{"formula": "reduced-density amorphous InGaZnO₄ (ρ = 5.24 g cm⁻³)", "case": "O atom (bonded to 1 In, 1 Ga and 1 Zn; 3.48 Å from the defect) at an O vacancy holding one H (charge -1; as H on metal; the missing O was bonded to 1 In and 2 Zn; nearest metals In at 1.7 Å, Zn at 1.8 Å, Zn at 1.9 Å, Zn at 2.5 Å and Zn at 3.2 Å)", "xc": "LAK on r2SCAN geometries", "remark": "such values missed their lab check; a learned potential made the glass; metals trap two of the electrons, and in HSE06 such forms are almost never as stable as charge +1", "¹⁷O quadrupole coupling C_Q (eQV_zz/h) [MHz]": 5.20}